{"compound": "Ca5MgS6", "space_group": "C2/m", "method": "DFT-LDA", "remark": "doubtful", "CBM effective mass [m0]": 0.42}
{"compound": "CuTa2O6 (copper(II) tantalate)", "space_group": "Imm2", "method": "DFT (PBEsol)", "remark": "doubtful", "CBM effective mass [m0]": 2.21}